According to r2SCAN meta-GGA, an In atom (bonded to 6 O at 2.10 to 2.33 Å) in amorphous In-Ga-Zn oxide (In:Ga:Zn = 5:1:3) (defect-free, quenched sample 6) (remark: such values missed their lab check, which had only other elements; a learned potential made the glass) has a quadrupole coupling constant C_Q of ¹¹⁵In of 162 MHz and an electric-field-gradient (EFG) asymmetry η of 0.87.